Calculated properties

formula	space group	theory	result
LuYO3	P63/mmc, no. 194	r²SCAN	electron mass (in the ab plane) 0.39 m_e; electron mass (along c) 0.65 m_e
CuHgSBr	Pmma, no. 51	r2SCAN+rVV10	mean electron mass 0.32 m_e